First-principles data

- a-InGaZnO₄, 24 Zn atoms, melt-quench model no. 6, without defects: r2SCAN (remark: such values missed their lab check; a learned potential made the glass) all-site mean magnitude of C_Q (eQV_zz/h) for ⁶⁷Zn 21.3 MHz, mean abs(C_Q) of ⁶⁷Zn (14 sites, Zn–O CN = 4) 23.2 MHz, mean abs(C_Q) of ⁶⁷Zn (10 sites, Zn–O CN = 5) 18.7 MHz